{"compound": "Mg2LaPd", "space_group": "Cmcm", "method": "SevenNet-l3i5 (machine-learned potential)", "E_f [eV atom⁻¹]": -0.54}
{"compound": "chalcopyrite ZnGeAs2", "space_group": "#122", "system": "Bi-for-As substitution, 1-in-16 replacement", "method": "HSE06", "remark": "doubtful: it includes the strain energy of another functional's geometry", "substitutional energy [eV]": 1.06}
{"compound": "Na2CsSbSe4", "space_group": "#121", "system": "neutral Cs monovacancy, 32-atom supercell", "method": "LDA", "computed width of the largest electronic gap close to EF [eV]": 1.522, "computed energy separation between the highest filled and lowest empty states [eV]": 0.000}
{"compound": "Cu2SnTeS2", "space_group": "Cc", "method": "LDA", "remark": "doubtful: it includes the strain energy of another functional's geometry", "E_mix (ref. Cu2SnS3 and Cu2SnTe3, both Cc) [meV per atom]": 8.763}
{"compound": "NbAlCN", "space_group": "#156", "system": "neutral N antisite on the Al site (next to 4 C), 36-site supercell, all Δμ = 0 relative to the elemental phases", "method": "N12", "remark": "doubtful: it includes the strain energy of another functional's geometry", "formation enthalpy [eV]": 4.68}
{"compound": "WRh", "space_group": "P4/mmm", "system": "(110) surface, 5.8 Å film", "method": "r2SCAN+rVV10", "density of electronic states g(E) within roughly 0.2 eV on either side of the Fermi level [states/eV per atom]": 0.996}
{"compound": "CaCs2I3Cl", "space_group": "#71", "method": "r2SCAN", "average volume per atom [Å^3/atom]": 46.6}
{"compound": "AlAu2Mn", "space_group": "#194", "system": "neutral O interstitial, 32-atom supercell", "method": "PBEsol", "remark": "doubtful", "cell spin magnetic moment [Bohr magnetons]": 33.09}
{"compound": "LaMg4Sr3", "space_group": "#123", "system": "Na-for-Sr substitution (8-fold site), 1-in-12 replacement", "method": "r2SCAN", "a [angstrom]": 4.080, "cell length c [angstrom]": 16.76, "average distance from the dopant site to its 8 nearest neighbors [angstrom]": 3.349, "relative change in mean atomic volume [%]": -1.261}
{"compound": "SnCsSb", "space_group": "#186", "system": "Si-for-Sb substitution, 1-in-8 replacement", "method": "PBEsol", "remark": "doubtful", "substitutional energy [eV]": 1.24}
{"compound": "Hg2Zn3Se3Te2", "space_group": "Cm", "system": "Fe substituting for Zn (site 1 of 3), 1 in 9", "method": "PBEsol", "computed energy separation between the highest filled and lowest empty states [eV]": 0.000}
{"compound": "TiSrO3", "space_group": "#167", "method": "HSE06", "computed width of the largest electronic gap close to EF [eV]": 3.385, "computed energy separation between the highest filled and lowest empty states [eV]": 3.385, "measured": "TiSrO3 (cubic perovskite, Pm-3m): band gap = 3.2 eV"}
{"compound": "MgBaH4", "space_group": "#63", "system": "(110) surface, film 7.9 angstroms in thickness", "method": "HSE06", "VBM depth below vacuum [eV]": 3.96}
{"compound": "TaCsSBr4", "space_group": "#5", "system": "(100) surface, film 11.3 angstroms in thickness", "method": "PBEsol", "average distance from each atom to its closest neighbor [angstrom]": 2.583, "geometric slab thickness excluding atomic radii [angstrom]": 9.448, "shortest nearest-neighbor distance [angstrom]": 2.174}
{"compound": "In2Al2PSb3", "space_group": "Pm", "system": "Sn substituting for Sb (site 1 of 3), 1 in 12", "method": "HSE06", "computed energy separation between the highest filled and lowest empty states [eV]": 0.000}
{"compound": "In2Ba3O5Se", "space_group": "#123", "system": "neutral Ba monovacancy (12-fold site), 33-atom supercell", "method": "PBEsol", "mean radial shift ⟨Δr⟩ of the defect's first neighbours (negative if inward) [angstrom]": 0.156, "maximum atomic displacement in the host lattice [angstrom]": 0.373}
{"compound": "MoNb4", "space_group": "#87", "system": "(110) surface, film 10.3 angstroms in thickness", "method": "MACE-MPA-0 (machine-learned potential)", "γ_surf [J m-2]": 2.24}
{"compound": "Rh5NbZr6", "space_group": "#71", "method": "PBEsol", "remark": "without LO-TO splitting", "highest-frequency Γ mode without LO–TO splitting [1/cm]": 218}
{"compound": "Sn3Pb4S6Se", "space_group": "#8", "system": "neutral Pb monovacancy (site 1 of 4), 42-site supercell, all Δμ = 0 relative to the elemental phases", "method": "PET-OMAD-S (machine-learned potential)", "formation enthalpy [eV]": 0.96}
{"compound": "TiCl2", "space_group": "#160", "system": "sheet, 2-layer", "method": "rVV10", "VBM depth below vacuum [eV]": 4.47}
{"compound": "Hg2Zn2Cd2S3Se3", "space_group": "#8", "method": "HSE06", "median energy of optical excitations [eV]": 6.053}
{"compound": "Zn7Sc6", "space_group": "#166", "method": "MACE-MPA-0 (machine-learned potential)", "average volume per atom [Å^3/atom]": 18.3}
{"compound": "AgCd2GaSe4", "space_group": "Cm", "system": "(010) surface, 10.4 Å film", "method": "PBEsol", "computed band-gap energy [eV]": 0.96, "measured": "bulk AgCd2GaSe4 (phase not stated): band gap = 1.7 eV (293 K, approximate value)"}
{"compound": "Zn2Zr4S", "space_group": "#12", "system": "(100) surface, film 8.9 angstroms in thickness", "method": "vdW-DF3-opt2", "remark": "doubtful: it includes the strain energy of another functional's geometry", "γ_surf [J m-2]": 1.96}
{"compound": "MoVGe4", "space_group": "#67", "method": "HSE06", "elastic Debye temperature θD [K]": 538.8}
{"compound": "CaP4", "space_group": "P21/c", "system": "neutral P vacancy (4-fold site), 30-atom cell", "method": "r2SCAN", "cell spin magnetic moment [Bohr magnetons]": 1, "largest local spin magnetic moment μ_spin [Bohr magnetons]": 0.254}
{"compound": "Zn4PdPt2", "space_group": "#139", "system": "neutral Zn antisite on the Pt site, 28-site supercell, all Δμ = 0 relative to the elemental phases", "method": "OFR2", "remark": "doubtful: it includes the strain energy of another functional's geometry", "formation enthalpy [eV]": 1.32}
{"compound": "Mg5Rh4In", "space_group": "P4/mmm", "system": "(110) surface, 6.6 Å film", "method": "HSE06", "remark": "doubtful: it includes the strain energy of another functional's geometry", "γ_surf [J m-2]": 1.44}
{"compound": "ordered Sn0.75Ge0.25SSe", "space_group": "#6", "method": "rVV10", "compression modulus [GPa]": 36}
{"compound": "MoVSe4", "space_group": "Pmma", "method": "r2SCAN+D3(BJ)", "average volume per atom [Å^3/atom]": 20.1}
{"compound": "ilmenite-type ZnSiO3", "space_group": "R-3", "system": "W substituting for Si, 1 in 8", "method": "r2SCAN", "substitutional energy [eV]": 4.80}
{"compound": "TaNb3Ni4Pt4", "space_group": "Pmm2", "method": "PBEsol", "E_f [eV atom⁻¹]": -0.51}